LDA run on Bi2TaNbO8 (Pm) (remark: doubtful: it includes the strain energy of another functional's geometry) finished: E_mix (ref. BiTaO4 and BiNbO4, both Pmn21) = -0.190 meV per atom